DFT results

Calculations on C on Si's site near the interface of SiO2 on the polar faces of 4H-SiC (1.4 Å into the 4H-SiC from interface 2, the C face, (000-1), of 4H-SiC against SiO2, at a site bonded to 4 C) with HISS (remark: one site in one model; one charge is only metastable; the same calculation in HSE06 missed its lab check) yield a Fermi level above the 4H-SiC VBM at which charge states 0 and -1 have equal formation energy of 3.95 eV.
Calculations on an interface-adjacent O vacancy in the Al2O3/4H-SiC(0001) heterostructure (0.8 Å into the amorphous Al2O3 from interface 1, the Si face, (0001), of 4H-SiC against Al2O3, at a site bonded to 1 Al + 1 Si) with DFT (r2SCAN) (remark: one site in one model; a metastable level in HSE06; a lower structure may be missing; the same calculation in HSE06 missed its lab check) yield a Fermi level above the 4H-SiC VBM at which charge states +2 and +1 have equal formation energy of 0.66 eV.